Simulation summary

Experiment gives Cu2MnGeS4 (Pmn21) a band gap of 2.21 eV.
Task: estimate the sX-LDA result for Cu2MnGeS4 (I-42m).
Answer: calculated band gap 1.86 eV